WRuO5 (110) in No. 38, film thickness 4.0 Å by PET-MAD-S 1.6 (machine-learned potential) -> γ_surf 1.0 J/m^2
BiNbO4 in C2/c, (010) surface, 16.8 Å film by DFT-PBEsol -> γ_surf 0.9 J/m^2
Al2GaBP4 (11-20) in No. 156, film thickness 9.2 Å by DFT-r2SCAN -> γ_surf 0.6 J/m^2
Ag2RuSc3 (110) in No. 123, film thickness 4.6 Å by DFT-HSE06 (remark: doubtful: it includes the strain energy of another functional's geometry) -> γ_surf 1.4 J/m^2
Y5Te (110) in No. 123, film thickness 8.0 Å by r²SCAN+D3(BJ) -> γ_surf 1.1 J/m^2
WBaN3 (010) in No. 12, film thickness 7.7 Å by vdW-DF-cx (remark: doubtful: it includes the strain energy of another functional's geometry) -> γ_surf 0.9 J/m^2
RuWB4 (11-20) in No. 187, film thickness 4.4 Å by PET-MAD-S 1.6 (machine-learned potential) -> γ_surf 3.4 J/m^2
RhTa (001) in No. 51, film thickness 14.3 Å by DFT-HSE06 (remark: doubtful: it includes the strain energy of another functional's geometry) -> γ_surf 2.6 J/m^2
GaTaO4 in I41md, (100) surface, 9.8 Å film by DFT-PBEsol -> γ_surf 1.1 J/m^2
Ni4CaBaGe2 (11-20) in No. 187, film thickness 8.1 Å by DFT-r2SCAN -> γ_surf 1.2 J/m^2
GaPd2RhSc4 (10-10) in No. 166, film thickness 5.3 Å by r²SCAN+SOC (remark: doubtful: it includes the strain energy of another functional's geometry) -> γ_surf 1.5 J/m^2
NiCo2Fe3 (110) in No. 99, film thickness 3.5 Å by DFT-HSE06 (remark: doubtful: it includes the strain energy of another functional's geometry) -> γ_surf 1.8 J/m^2
ordered GaAs0.5Sb0.5 (100) in No. 4, film thickness 7.6 Å by DFT-PBEsol -> γ_surf 0.5 J/m^2
RuBaP (101) in No. 129, film thickness 11.2 Å by optB88-vdW (remark: doubtful: it includes the strain energy of another functional's geometry) -> γ_surf 1.0 J/m^2
Mg2Si in P-62m, (10-10) surface, 6.1 Å film by DFT-HSE06 (remark: doubtful: it includes the strain energy of another functional's geometry) -> γ_surf 1.0 J/m^2
Zr2Hf3N4 (110) in No. 12, film thickness 9.0 Å by SevenNet-l3i5 (machine-learned potential) -> γ_surf 1.8 J/m^2
Pd5Pt2Fe2 (001) in No. 12, film thickness 7.8 Å by HISS (remark: doubtful: it includes the strain energy of another functional's geometry) -> γ_surf 1.5 J/m^2
AlGa3As2Sb2 (010) in No. 8, film thickness 4.2 Å by DFT-PBEsol -> γ_surf 0.5 J/m^2
Ba2CaSeO6 in Fm-3m, (110) surface, 8.7 Å film by HISS+SOC (remark: doubtful: it includes the strain energy of another functional's geometry) -> γ_surf 1.4 J/m^2
CoGa2Al6 in Immm, (100) surface, 8.2 Å film by DFT-HSE06 (remark: doubtful: it includes the strain energy of another functional's geometry) -> γ_surf 1.3 J/m^2
Ta2Ru in P4/mmm, (101) surface, 12.1 Å film by DFT-HSE06 (remark: doubtful: it includes the strain energy of another functional's geometry) -> γ_surf 3.1 J/m^2
V2Pt in I4/mmm, (110) surface, 9.3 Å film by GAM (remark: doubtful: it includes the strain energy of another functional's geometry) -> γ_surf 2.8 J/m^2
Al3Pd (100) in No. 62, film thickness 16.8 Å by BEEF-vdW (remark: doubtful: it includes the strain energy of another functional's geometry) -> γ_surf 1.5 J/m^2
Sn3Mg4 (100) in No. 71, film thickness 8.1 Å by DFT (LDA) (remark: doubtful: it includes the strain energy of another functional's geometry) -> γ_surf 0.7 J/m^2